First-principles data

compound, space group, system, method, remark, result
In2AlAs2Sb, P3m1, -, DFT-PBEsol, -, calculated occupied-unoccupied gap 0.000 eV
ordered ZnS₀.₂Se₀.₄Te₀.₄, No. 8, "neutral V_Zn defect (next to 4 Te), cell size N_atoms = 30", r2SCAN+D3(BJ)-ATM, doubtful, net magnetic moment of the simulation cell (spin only) 0.222 Bohr magnetons; highest spin moment of any atom 0.036 Bohr magnetons
Tl₂TiF₆, No. 164, "(112̄0) surface, 8.8-Å-thick slab", DFT-PBEsol, -, E_vac − E_CBM 4.0 eV
IF3, Cmc21, -, GLLB-SC, -, calculated band gap 3.3 eV
CoNiSi₂, No. 123, "(110) surface, 5.9-Å-thick slab", DFT-PBE, doubtful: it includes the strain energy of another functional's geometry, specific surface energy 0.7 J m-2
BaRu₂P₂, No. 139, -, DFT-PBEsol, -, length of lattice vector a 4.015 angstrom; c 11.93 angstrom
Al₃BN₄, No. 36, "Ge_B defect, site fraction 1/8", DFT-PBE, -, calculated largest eigenvalue gap in the neighborhood of the Fermi level 3.594 eV; calculated occupied-unoccupied gap 0.000 eV
Sn₂CGe, No. 160, "Nb_Sn defect (3-fold site), site fraction 1/14", DFT-PBE, -, "near-Fermi-level density of states (DOS, window half-width ≈ 0.4 eV) 0.326 states/eV per atom"
KInS₂, No. 122, -, DFT-PBEsol, -, formation energy from the elements -0.9 eV/atom
Ti₄CdAlC₂, No. 187, "neutral V_Cd defect, pure-element reservoirs, 32-atom supercell", PET-OMAD-S (machine-learned potential), -, ΔE_f 1.6 eV
ordered Ga₀.₂Al₀.₈, No. 12, -, MACE-MPA-0 (machine-learned potential), -, formation energy from the elements 0.0 eV/atom
InAs, -, "(110) surface slab, ≈13 Å thick, As → Sb substitution at the outermost As sites", DFT-PBE, -, ionization energy 4.4 eV
LaYO₃, No. 156, "(112̄0) surface, 5.7-Å-thick slab", optB88-vdW, -, ionization energy 4.1 eV
rock-salt TiN, No. 225, "S_N defect, site fraction 1/16", DFT-PBE, doubtful, substitution energy 2.8 eV
CrOCl, -, freestanding sheet, DFT-r2SCAN, -, calculated band gap 1.6 eV
ordered Sn₀.₅Ge₀.₅Te, No. 8, -, DFT-PBEsol, -, smallest interatomic separation 2.872 angstrom